Q: What does GGA-PBEsol give for C diffusion along the Σ3 (111)[1-10] symmetric tilt grain boundary in fcc Cu (remark: the same calculation in r2SCAN missed its lab check)?
A: The segregation energy from its most stable site in bulk Cu (negative if bound) is -0.04 eV.